Simulation summary

## tetragonal La2GeS [I4_1/amd, No. 141]
r²SCAN+rVV10 results
shear modulus: 41 GPa
Young's modulus: 104 GPa

## rhombohedral Sc2SbS [R-3m, No. 166]
PBEsol results
shear modulus: 51 GPa
Young's modulus: 128 GPa

## triclinic La5C2I9 [P-1, No. 2]
r2SCAN results
shear modulus: 12 GPa
Young's modulus: 32 GPa

## Mg15WSi16O48 [Cm]
r2SCAN results
shear modulus: 110 GPa
Young's modulus: 285 GPa